{"compound": "Ba2PI", "space_group": "R3m", "method": "r²SCANh", "calculated minimum direct band gap [eV]": 2.206}
{"compound": "Na2LiRhCl6", "space_group": "R3", "method": "DD-r²SCANH", "calculated minimum direct band gap [eV]": 5.580}
{"compound": "K2LiI2Br", "space_group": "Immm", "method": "DFT (PBEsol)", "calculated minimum direct band gap [eV]": 3.955}
{"compound": "GeGa2O4", "space_group": "Ama2", "system": "(010) biaxial strain, ε = +1%", "method": "hybrid DFT (HSE06)", "calculated minimum direct band gap [eV]": 4.721}
{"compound": "Mg2ZnO3", "space_group": "I4/mmm", "system": "uniaxial strain ε = -2.4% along [110]", "method": "hybrid DFT (HSE06)", "calculated minimum direct band gap [eV]": 5.213}
{"compound": "InAl2N3", "space_group": "P-3m1", "system": "uniaxial [1-100] strain of +3%, laterally clamped", "method": "DFT (r2SCAN)", "calculated minimum direct band gap [eV]": 3.155}
{"compound": "In3Ga2N5", "space_group": "R3m", "method": "DFT (r2SCAN)", "calculated minimum direct band gap [eV]": 0.337}
{"compound": "Ga2AlAs3", "space_group": "P3m1", "system": "(0001) biaxial strain, ε = +3.6%", "method": "DD-PBE0", "calculated minimum direct band gap [eV]": 0.590}